Crystal  Space group  System  Theory  Computed band gap [eV]  measured
KNa2P  Pmmn  -  r²SCAN  0.72  -
Ti5CN4  I4/mmm  (001) surface, 10.6 Å film  r2SCAN+rVV10  0.00  -
Sm2Ti2O5S2  I4/mmm  (101) surface, 11.2 Å film  GGA-PBEsol  0.00  bulk Sm2Ti2O5S2 (I4/mmm): band gap 2.0 eV
AuBi  Fm-3m  (110) surface plane, 6.2 Å film  GGA-PBEsol  0.00  -
AgCo3Ni2  P-6m2  (11-20) surface plane, 3.8 Å film  HISS  0.00  -
TlInTiF6  Cm  (010) surface, 9.1 Å film  GGA-PBEsol  2.71  -
CaGaInLa  F-43m  (110) surface plane, 8.0 Å film  GGA-PBEsol  0.00  -
MoSe8Ti2Zr  C2/m  -  HSEsol  0.00  -
BaCaLa  P4/nmm  (100) surface plane, 9.8 Å film  r²SCAN  0.00  -
La5PSe4  I4/mmm  (110) surface plane, 9.0 Å film  HISS  0.00  -
K4PbSnZn2  Amm2  -  HSE12s  0.48  -
Br6GePb2  P-31m  2D form, 1 layer  HSE03  3.15  -